First-principles data

We ran r2SCAN meta-GGA on the calcium rhodium germanide Ca3Rh3Ge8 (C2/m) and found that its interband ε2 (0.5 eV) is 68, its interband ε2 (0.75 eV) is 52, its interband ε2 (1 eV) is 41, its interband ε2 (1.25 eV) is 31, its interband ε2 (1.5 eV) is 28 and its interband ε2 (2 eV) is 22.
We ran r2SCAN meta-GGA on intermetallic Zr3Ni8Cu (R3m) and found that its interband ε2 (3 eV) is 15 and its interband ε2 (5 eV) is 9.3.
When Ag4ZnGa4 (I4/mmm) is calculated with r2SCAN meta-GGA, the interband ε2 (3 eV) is 9.3 and the interband ε2 (5 eV) is 2.9.
We ran r2SCAN meta-GGA on intermetallic Sc3Pd5 (Cmmm) and found that its interband ε2 (0.5 eV) is 69, its interband ε2 (0.75 eV) is 49, its interband ε2 (1 eV) is 27, its interband ε2 (1.25 eV) is 22, its interband ε2 (1.5 eV) is 19 and its interband ε2 (2 eV) is 17.
When the yttrium nickel telluride Y5Ni2Te2 (Cmcm) is calculated with r2SCAN+rVV10, the interband ε2 (0.5 eV) is 54, the interband ε2 (0.75 eV) is 29, the interband ε2 (1 eV) is 26, the interband ε2 (1.25 eV) is 19, the interband ε2 (1.5 eV) is 16 and the interband ε2 (2 eV) is 11.
When intermetallic LaRh6Sn4 (P-6m2) is calculated with r2SCAN meta-GGA, the interband ε2 (3 eV) is 12 and the interband ε2 (5 eV) is 7.3.
When intermetallic BaMgPt2Sn (I-4m2) is calculated with r2SCAN meta-GGA, the interband ε2 (3 eV) is 9.2 and the interband ε2 (5 eV) is 4.5.
When intermetallic Mg2Pt3Cu (Cmmm) is calculated with r2SCAN meta-GGA, the interband ε2 (3 eV) is 11 and the interband ε2 (5 eV) is 5.9.
When intermetallic LaCu5Ga7 (Imm2) is calculated with r2SCAN meta-GGA, the interband ε2 (0.5 eV) is 100, the interband ε2 (0.75 eV) is 48, the interband ε2 (1 eV) is 40, the interband ε2 (1.25 eV) is 40, the interband ε2 (1.5 eV) is 41 and the interband ε2 (2 eV) is 35.
We ran r2SCAN meta-GGA on the magnesium nickel phosphide MgNi7P2 (I4/mmm) and found that its interband ε2 (3 eV) is 11 and its interband ε2 (5 eV) is 5.5.
When intermetallic Ca3ZnGa (Cmcm) is calculated with r2SCAN meta-GGA, the interband ε2 (3 eV) is 6.1 and the interband ε2 (5 eV) is 4.3.
When ScHfTe4 (P2/m) is calculated with r2SCAN+rVV10, the interband ε2 (0.5 eV) is 21, the interband ε2 (0.75 eV) is 11, the interband ε2 (1 eV) is 5.2, the interband ε2 (1.25 eV) is 4.2, the interband ε2 (1.5 eV) is 7.7 and the interband ε2 (2 eV) is 14.
When Sc4AuAsTe2 (P2/m) is calculated with r2SCAN meta-GGA, the interband ε2 (0.5 eV) is 40, the interband ε2 (0.75 eV) is 25, the interband ε2 (1 eV) is 15, the interband ε2 (1.25 eV) is 10, the interband ε2 (1.5 eV) is 7.6 and the interband ε2 (2 eV) is 8.1.
When the gold indium germanide Au4In3Ge (Pmm2) is calculated with r2SCAN meta-GGA, the interband ε2 (0.5 eV) is 159, the interband ε2 (0.75 eV) is 92, the interband ε2 (1 eV) is 59, the interband ε2 (1.25 eV) is 51, the interband ε2 (1.5 eV) is 37 and the interband ε2 (2 eV) is 22.
When intermetallic LaGa3 (C2/m) is calculated with r2SCAN meta-GGA, the interband ε2 (0.5 eV) is 57, the interband ε2 (0.75 eV) is 40, the interband ε2 (1 eV) is 35, the interband ε2 (1.25 eV) is 33, the interband ε2 (1.5 eV) is 32 and the interband ε2 (2 eV) is 27.
We ran r2SCAN meta-GGA on Ba2PtAuIn4 (Amm2) and found that its interband ε2 (0.5 eV) is 52, its interband ε2 (0.75 eV) is 39, its interband ε2 (1 eV) is 23, its interband ε2 (1.25 eV) is 20, its interband ε2 (1.5 eV) is 21 and its interband ε2 (2 eV) is 16.